Calculated properties

## VSe₂ in P-3m1
r2SCAN+rVV10 results
remark: not the ground state; doubtful
magnetic moment per atom: 0.33 μ_B/atom

## MnFe₂Ni₃ in P2/m
LDA results
magnetic moment per atom: 1.27 μ_B/atom